According to optB88-vdW, a (11-20)-oriented surface of intermetallic Mg6Pd2Cu (P-3m1, No. 164) (t_film = 6.9 Å) has a work function of 4.07 eV.
According to r2SCAN, a (10-10)-oriented surface of intermetallic Co2Ag (P-3m1, No. 164) (t_film = 6.8 Å) has a work function of 4.63 eV.
According to BEEF-vdW, a (100)-oriented surface of nickel zirconium germanide Ni2ZrGe2 (I4/mmm, No. 139) (t_film = 5.7 Å) has a work function of 4.58 eV.
According to r2SCAN, the (10-10) surface of Mg3La3Pt2Pd (P-62m) (19.8 Å film) has a work function of 2.67 eV.
At the r2SCAN+SOC level, the (001) surface of TaVB3 (Cmcm) (9.1 Å film) shows a work function of 4.60 eV.
According to HSE06, a (110)-oriented surface of intermetallic Zr4MnRh3 (P4/mmm, No. 123) (t_film = 6.8 Å) has a work function of 3.86 eV.
At the LDA level, a sheet of PtSeTe (P-3m1) (2 layers) shows a work function of 5.29 eV.
At the HSE12s level, the (100) surface of WCr5 (C2/m) (8.6 Å film) shows a work function of 3.68 eV.